Calculated properties

bare (0001) surface of α-quartz SiO2, capped by siloxane (Si–O–Si) bridges, etch step (*O)2SiF2 + HF(g) → (*O)SiF3 + *OH (HF breaking the Si-O back bond; once the site has reacted with 2 HF), 1.44 nm² cell by r²SCAN+rVV10 (remark: charges from the smooth valence density) => combined Bader charge at the saddle point of the atoms originally in the gas phase -0.08 e, net charge of the gas-derived atoms from Bader analysis of the adsorbed product state -0.14 e